First-principles data

Calculations on TlNa2PSe4 in #121 (under 6 GPa pressure) with DFT (r2SCAN) yield a change in volume of -16.77 %.
With SCAN, we obtain for ZrHfSn in P4/nmm (remark: doubtful: it includes the strain energy of another functional's geometry) an energy of formation of -0.52 eV/atom.
Calculations on Ga2InAg3O6 in #12 with hybrid DFT (HSE06) yield a volume of 12.9 Å³/atom.
Calculations on KTaO3 in Pm-3m (started as P4mm) with DFT-PBEsol yield an energy relative to the Pm-3m structure of 0.00 meV/atom.
With DFT-PBEsol, we obtain for ZnAu2Y2La in #107 a calculated band gap of 0.00 eV.
Calculations on As2OSe2 in #4 with r2SCAN+D3(BJ) yield an energy of formation of -0.48 eV/atom.
Calculations on GaB2NP2 in #156 with MS2 (remark: doubtful: it includes the strain energy of another functional's geometry) yield an energy of formation of -0.51 eV/atom.
With SCAN, we obtain for Ni2GaAl in Fm-3m a density of states within about 0.2 eV of the Fermi level of 0.408 states/eV per atom and a mean Fermi velocity of 7.341 10⁵ m/s.
With HSE12, we obtain for Cs2KCuF6 in Fm-3m (-2.4% biaxial strain in the (111) plane) a volume of 17.7 Å³/atom.
Calculations on Ba2Cu3 in R-3m with hybrid DFT (HSE06) yield an elastic constant C33 of 33.96 GPa, an elastic constant C44 of 17.07 GPa, a Poisson's ratio (Hill average) of 0.276, a longitudinal speed of sound in a polycrystal of 2.898 km/s, a transverse speed of sound in a polycrystal of 1.612 km/s and an elastic Debye temperature of 171.4 K.
Calculations on Ru2Nb in #227 with hybrid DFT (HSE06) yield a calculated band gap of 0.00 eV.
Calculations on PtSnS2Se2 in #164 (+2% biaxial strain in (0001), no Poisson relaxation) with rVV10 (remark: without LO-TO splitting) yield a top optical phonon of 288 cm-1.